Computed values

* SnS-structured monolayer SnGeSeTe with Ge and Se uppermost and Sn and Te lowermost, coherent polarization switching at fixed lattice, s = path length over all atoms: r²SCAN+rVV10 (remark: not checked against measurements; the gap closes away from the polar form, so it's sensitive to the k-mesh) relative energy at path length s = 0.17 Å (initial state taken as zero) 31.5 meV per 4-atom cell, relative energy at path length s = 0.31 Å (initial state taken as zero) 110.5 meV per 4-atom cell, relative energy at path length s = 0.47 Å (initial state taken as zero) 212.4 meV per 4-atom cell, relative energy at path length s = 0.63 Å (initial state taken as zero) 302.2 meV per 4-atom cell, relative energy at path length s = 0.79 Å (initial state taken as zero) 340.6 meV per 4-atom cell